{"formula": "L12-ordered Fe3Pt", "xc": "r²SCAN+SOC", "net spin moment [Bohr magnetons per atom]": 2.3, "lab value": "saturation moment per atom 2.24 μB (Cu3Au type, 0 K, ordered state)"}
{"formula": "BaMnCO3F2", "sg": "No. 176", "case": "ferromagnetic (0001) planes stacked antiferromagnetically", "xc": "LDA+U", "net spin moment [Bohr magnetons per atom]": 0.0}
{"formula": "FeCo3Pd3 intermetallic", "sg": "No. 44", "xc": "LDA", "net spin moment [Bohr magnetons per atom]": 1.3}
{"formula": "MnZn", "sg": "P4/mmm", "xc": "r²SCAN-L", "net spin moment [Bohr magnetons per atom]": 1.6}
{"formula": "TiNi2Sb", "sg": "Fm-3m", "case": "on the lattice of ZrNi2Sb", "xc": "LDA", "net spin moment [Bohr magnetons per atom]": 0.0}
{"formula": "RuPt2AgCu4", "sg": "R-3m", "case": "+1.5% biaxial strain in the (11-20) plane", "xc": "r²SCAN", "net spin moment [Bohr magnetons per atom]": 0.3}
{"formula": "lithium molybdenum fluoride (Li2MoF6)", "sg": "No. 149", "case": "under biaxial strain of -0.5% in the (0001) plane", "xc": "WC", "net spin moment [Bohr magnetons per atom]": 0.2}
{"formula": "Sc4TiCd5", "sg": "P4/mmm", "case": "+0.5% biaxial strain in the (110) plane", "xc": "HSE", "net spin moment [Bohr magnetons per atom]": 0.1}